- Al4Cu5 (I4/mmm, tetragonal): r2SCAN+rVV10 volume 12.8 Å³ per atom
- Cd3Mg2STe4 (Cm, monoclinic): DFT-r2SCAN volume 32.2 Å³ per atom
- PtAu5Ag4 (P4/mmm): EAM (force field) volume 16.6 Å³ per atom
- Sr2SbBr (I41/amd): vdW-DF2 volume 38.3 Å³ per atom
- Sn2CdMg3O8 (Pm, monoclinic): r2SCAN+D3(BJ)-ATM volume 11.5 Å³ per atom
- Zr2TaNbGe2 (Immm): DFT-PBEsol volume 18.2 Å³ per atom
- AlGa3Ag (P6_3mc, hexagonal): PET-MAD-S 1.6 (machine-learned potential) volume 16.9 Å³ per atom
- In6Al2N4As3P (Cm): PET-OMat-S (machine-learned potential) volume 22.6 Å³ per atom